When half-Heusler CuMgSb is calculated with r2SCAN meta-GGA, the formation energy is -0.3 eV atom⁻¹.